## ordered ferroelectric hafnium zirconate (Pc), migration of the Cu interstitial, +1 charge state
HSE results
[1 0 0] migration barrier: 1.13 eV

## 4H-carborundum, migration of the Al interstitial, +1 charge state
RPA+ on r2SCAN's orbitals results
remark: this method missed its lab check
E_m in the (0 0 1) plane: 1.28 eV

## zinc-blende cadmium(II) telluride (F-43m), migration of the P interstitial, +1 charge state
r²SCAN results
remark: At the highest saddle the closed shell isn't the lowest electronic state
E_m (3D): 0.65 eV

## MgO, H migration by the interstitial mechanism, rock-salt, charge +1
CCSD(T) embedded in RPA+ results
remark: this method missed its lab check
E_m (3D): 0.43 eV